First-principles data

Calculations on Zn-site Ge (6-fold site) in Hf₃Zn₃N (Fd-3m, cubic) (on 1 of 12 sublattice sites) with DFT (PBEsol) yield a substitution energy of -0.2 eV.